native tungsten oxide, modeled as amorphous WO3 with 4.1 OH groups per nm², relative to amorphous SiO2 with 4.1 OH groups per nm², initial uptake of tricarbonyl(trimethylenemethane)ruthenium after the inhibitor butylphosphonic acid (100 Pa; a layer with a one-molecule gap in each cell wherever it stays), gas-phase precursor at a pressure of 10 Pa; transition-state theory on HSE06-D3(BJ)//r2SCAN+rVV10 (no better than guessing on published processes) (remark: r2SCAN+rVV10 missed its lab check on sticking probabilities; first steps on ideal surfaces, not a film's selectivity; one patch of a glass that a learned potential made; the reference surface relaxed to a lower form; the slab has a lower form; this approach missed its lab check on selectivity; uptake on SiO2 may be too high; uptake on oxidised W is rough); log10 of the uptake rate on oxidised W over that on SiO2 at 150 °C 14.6